Computed values

trigonal Li2HF (P3m1)
functional: DD-r²SCANH
theoretical VBM–CBM gap: 8.24 eV